- rhombohedral TiSiC2 in R3m: GGA-PBE (remark: without LO-TO splitting) highest optical phonon frequency at Γ 736 cm⁻¹
- trigonal Sr2HfSnS6 in P-3m1: GGA-PBEsol average electron effective mass 0.38 m_0